DFT results

compound, system, theory, remark, result
oxidation of the Ga–P bond in the GaP cluster model Ga(OH)₂(H₂O)-PH₂ by H₂O₂ in aqueous solution, "microsolvated by 3 additional H2O, c(etchant) = 1 mol/L, oxidation in multiple steps", ωB97M-V/SMD//B3LYP-D4, "this method missed its lab check; probably too high, as this functional overestimates saddles with a long O-O bond; includes the metal's uptake of water; the metal may hold too few waters", "electronic energy of the third transition state relative to the separated reactants (P-O forms, Ga-P breaks, O-O breaks and H transfer) 43.9 kJ/mol"
"Si–Si bond-breaking reaction between HF₂⁻ and SiF₃-Si(SiH₃)(GeH₃)₂, a cluster model for SiGe, in water", "plus 3 explicit H2O, etchant conc. 1 M, proceeding associatively", ωB97M-V/SMD//B3LYP-D4, this method missed its lab check; the vibrations don't confirm a saddle, electronic energy of the third transition state relative to the separated reactants (Si-Si breaks) -59.6 kJ/mol
Si-Ge bond breaking by F⁻(aq) in SiGe modeled as a SiH₂F-GeH₃ cluster, "plus 3 explicit H2O, etchant conc. 1 M, proceeding associatively", ωB97M-V/SMD//B3LYP-D4, "this method missed its lab check; no saddle was found, so a constrained structure stands in for it", "electronic energy of transition state 3, where the silicon–oxygen bond forms, relative to infinitely separated reactants -25.3 kJ mol⁻¹"
the aqueous cleavage of the Mo-N bond of MoO2(OH)-NHMoO2OH (a cluster model of the oxidised surface of a nitride of Mo) by H3PO4, "3 further explicit waters, etchant at 1 mol/L, a path on which the metal first binds the new group", ωB97M-V/SMD//B3LYP-D4, "this method missed its lab check; no saddle was found, so a constrained structure stands in for it; includes the metal's uptake of water; the metal may hold too few waters; forms with a further bridge, which can be much lower, were left out", electronic energy ΔE of the third TS (rupture of the Mo–N bond) measured from the isolated reactants -93.5 kJ mol⁻¹
"Si(NH₂)₂(OH)-NHSiH₃ + NH₂OH (via O) in aqueous solution, Si-N bond cleavage (silicon nitride cluster model)", "plus 3 explicit H2O, etchant conc. 1 M, proceeding associatively", ωB97M-V/SMD//B3LYP-D4, this method missed its lab check, "E_elec(TS3, H transfer) − ΣE_elec(isolated reactants) -19.2 kJ mol⁻¹"